With r2SCAN, we obtain for trigonal ordered InSe$_{0.5}$S$_{0.5}$ (P3m1, trigonal) a powder d of 45.8 pm/V, a largest d with pump and harmonic polarised alike of 99.2 pm/V and a Miller ratio of 0.292 pm/V. With r2SCAN, we obtain for cubic RhBiSe (P2$_1$3, cubic) a powder d of 182 pm/V, a largest d with pump and harmonic polarised alike of 249 pm/V, a refractive index of 5.202 and a Miller ratio of 0.010 pm/V.